Compound; Space group; Method; Result
B8 La5 Si2; P4/mbm, no. 127; DFT (r2SCAN); "5d-projected electron count per La site in the occupied bands 2.0; EF-referenced center of mass of the occupied La 5d partial DOS -2.64 eV; 4f-projected electron count per La site in the occupied bands 0.2; EF-referenced center of mass of the occupied La 4f partial DOS -1.78 eV; 3p-projected electron count per Si site in the occupied bands 3.0; EF-referenced center of mass of the occupied Si 3p partial DOS -2.08 eV"
Bi2 Hf1 Rh2 Ti1; Pm, no. 6; r²SCAN shifted to the HSE06 gap; "n(589 nm) at 31° from the a axis 5.77; n(589 nm) at 12° from c 5.83; refractive index nb at 589 nm 5.86"
Ag1 Al4 Ba2 Si3; P-4m2, no. 115; DFT (r2SCAN); worst-axis resistivity scaling figure of merit ρ0 × λ 104 ×10⁻¹⁶ Ω m²
Ga2 Ge4 La3; C2/m, no. 12; DFT (r2SCAN); "imaginary dielectric function ε2 (interband only) at 0.5 eV 40; imaginary dielectric function ε2 (interband only) at 0.75 eV 29; imaginary dielectric function ε2 (interband only) at 1 eV 27; imaginary dielectric function ε2 (interband only) at 1.25 eV 24; imaginary dielectric function ε2 (interband only) at 1.5 eV 23; imaginary dielectric function ε2 (interband only) at 2 eV 18"
Tm4Os7Ge6; Im-3m; DFT (r2SCAN); "shear modulus of elasticity 97.1 GPa; tensile modulus 248 GPa; negative ratio of transverse to axial strain 0.28; calculated density 14.3 g/cm³; incompressibility K 186 GPa; universal elastic anisotropy (AU) 0.00"
S3 Se1 Ta10; P4mm, no. 99; r²SCAN+rVV10; "imaginary dielectric function ε2 (interband only) at 0.5 eV 87; imaginary dielectric function ε2 (interband only) at 0.75 eV 52; imaginary dielectric function ε2 (interband only) at 1 eV 34; imaginary dielectric function ε2 (interband only) at 1.25 eV 28; imaginary dielectric function ε2 (interband only) at 1.5 eV 27; imaginary dielectric function ε2 (interband only) at 2 eV 21"
Co7 Ge6 Hf4; Im-3m, no. 229; DFT (r2SCAN); "modulus of the germanium nuclear quadrupole coupling e²Qq/h 24.2 MHz; Ge NQR frequency ν_NQR (highest line) 4.03 MHz"
Cl1 Gd1 O4 W1; C2/m, no. 12; DFT (r2SCAN); "elastic stiffness C44 14.3 GPa; elastic stiffness C55 32.4 GPa; elastic stiffness C66 4.3 GPa; elastic stiffness C15 9.7 GPa; elastic stiffness C25 -2.5 GPa; elastic stiffness C35 -4.3 GPa"
TaFeCo2; P4/mmm; DFT (r2SCAN); calculated electronic band gap 0.00 eV
Cs1 K1 Se1; Pnma, no. 62; r²SCAN+rVV10; "effective hole mass parallel to b 3.1 m_0; hole effective mass along [100] 4.9 m_0; mh* along c 9.5 m_0"
K₂Be(SeO₄)₂·2H₂O; P2₁/c, no. 14; DFT (r2SCAN); elastic stiffness C46 1.2 GPa
Br8 Pb1 Pu1 Tl2; P2/m, no. 10; r²SCAN+rVV10; "shortest Pu–Br distance 2.72 Å; shortest Pb–Br distance 2.97 Å; shortest Tl–Br distance 3.11 Å"